{"formula": "Ag2MgCl2Br2", "sg": "Cmmm", "xc": "DD-RSH-CAM", "calculated band gap [eV]": 3.75}